Computed values

Ta3FeRu2 (space group P4/mmm) / DFT (r2SCAN) / mean net atomic charge of Ta from Bader analysis: 1.04 e / mean net atomic charge of Fe from Bader analysis: -0.65 e / mean net atomic charge of Ru from Bader analysis: -1.24 e
ZnIr₄La₂Ge₃ (space group P4̄m2) / DFT (r2SCAN) / mean net atomic charge of La from Bader analysis: 1.65 e / mean net atomic charge of Ir from Bader analysis: -1.09 e / mean net atomic charge of Zn from Bader analysis: 0.35 e / mean net atomic charge of Ge from Bader analysis: 0.24 e